Simulation summary

Formula; Symmetry; System; Functional; Remark; Result
NbW3S8; P-6m2; -; GGA-PBEsol; -; calculated band gap 0.00 eV
AlYO3; P3m1; -; SevenNet-0 (machine-learned potential); -; "shear modulus (Hill average) 34.42 GPa; Young's modulus (Hill average) 86.60 GPa; elastic constant C11 218.6 GPa; elastic constant C12 95.64 GPa; elastic constant C13 27.64 GPa; elastic constant C33 33.67 GPa"
La2Ag4LiMg; P4/mmm; -; revPBE; -; calculated band gap 0.00 eV
Sr2ZrNbO6; P4/mmm; -; GGA-PBE; -; density of states within about 0.2 eV of the Fermi level 0.217 states/eV per atom
TiVO4; Pmn21; -; HSE06+D3(BJ)-ATM; -; magnetic moment 0.17 μB/atom
SrBi3; Pm-3m; on the lattice of CaBi3; GGA-PBEsol; -; bulk modulus 58 GPa
InGa2AlO6; Cm; +1.5% biaxial strain in the (001) plane; HSE06@PBE; -; calculated smallest direct gap 3.975 eV
TiPtCuAl3; Amm2; at 6 GPa; GGA-PBEsol; -; volume 13.8 Å³/atom
Zn2HfGeO6; R3; -; SevenNet-l3i5 (machine-learned potential); -; lowest optical phonon at the zone centre (negative if imaginary) 74.66 cm⁻¹
hexagonal BN; -; +2% uniaxial strain along [1-100]; GFN1-xTB (tight binding); -; "energy relative to the unstrained cell 8.647 meV/atom; uniaxial stress, positive in tension 14.96 GPa"
LiMn2Te4; Fd-3m; -; HSE; -; largest spin moment on one atom 4.115 μB
V2CN; P-3m1; -2% uniaxial strain along [0001]; CHGNet 0.3.0 (machine-learned potential); -; volume 8.7 Å³/atom
MgSnAl4O8; C2/m; -; SevenNet-l3i5 (machine-learned potential); -; formation energy -2.40 eV/atom
Sr3HfTi2O9; P4/mmm; -; GGA-PBEsol; -; electron effective mass 0.61 m_e
Mn2BiCl; P4mm; -; vdW-DF-cx; -; largest spin moment on one atom 3.601 μB
CaSnPbCl6; P312; -; GGA-PBE; -; hole mass (harmonic mean over directions) 0.874 m_e
TiHfCN; R3m; +2.4% uniaxial strain along [1-100]; GGA-PBE; -; mean transverse strain -0.474 %
Hf2Zr3O10; I4/mmm; -1.5% biaxial strain in the (001) plane, other dimensions held; GGA-PBE; -; electron effective mass 0.81 m_e
MgCdZnO3; P3m1; +3% uniaxial strain along [0001]; GGA-PBE; -; "energy relative to the unstrained cell 6.174 meV/atom; uniaxial stress, positive in tension 5.047 GPa"
Co3Pd; P-6m2; -; GGA-PBEsol; -; "density of states within about 0.2 eV of the Fermi level 0.983 states/eV per atom; mean Fermi velocity 3.016 10⁵ m/s; spin polarisation near the Fermi level -66.91 %; largest spin moment on one atom 1.776 μB"
La2TiGaO6; P4/mmm; -; MACE-MPA-0 (machine-learned potential); -; elastic constant C44 81.96 GPa
W3Ta4; R-3m; -; PET-OMat-S (machine-learned potential); -; lowest optical phonon at the zone centre (negative if imaginary) 19.50 cm⁻¹
Ba2CuS3; P-6; -; SevenNet-0 (machine-learned potential); -; volume 35.6 Å³/atom
NbTiCo4; F-43m; -; r²SCAN; doubtful; volume 12.6 Å³/atom
ordered W0.5Mo0.5N; P-3m1; -0.5% biaxial strain in the (0001) plane; SevenNet-l3i5 (machine-learned potential); -; "energy relative to the unstrained cell 0.933 meV/atom; mean in-plane stress, positive in tension -2.956 GPa"
Fe2CoNi; P4/mmm; +1% biaxial strain in the (001) plane, other dimensions held; DFT-LDA; -; magnetic moment 1.95 μB/atom
InAlS3; P63/mmc; -; PET-OMAD-S (machine-learned potential); -; "shear modulus (Hill average) 30.24 GPa; Young's modulus (Hill average) 80.83 GPa; elastic constant C11 115.4 GPa; elastic constant C12 82.98 GPa; elastic constant C13 48.26 GPa; elastic constant C33 151.8 GPa"
AgCuAl; P3m1; +6.75% shear strain between [1-100] and [11-20]; MS2; -; mean Fermi velocity 9.197 10⁵ m/s
CdSi2; R-3m; -; GGA-PBEsol; without LO-TO splitting; highest zone-center phonon 443 cm-1
BaSrHfZrO6; Pmmm; -; GGA-PBE; -; calculated smallest direct gap 3.486 eV
SnSSe; C2/m; -0.5% uniaxial strain along [010]; PBE+D3(BJ); -; "lattice constant a 13.51 Å; lattice constant b 3.739 Å; lattice constant c 6.497 Å; density 5.262 g/cm³; mean distance to the nearest neighbour 2.635 Å; shortest distance from S to its first shell of neighbours 2.599 Å"
ordered ZnSiS1.5Te1.5; C2/m; -; PET-OMAD-S (machine-learned potential); doubtful: it includes the strain energy of another functional's geometry; formation energy -0.25 eV/atom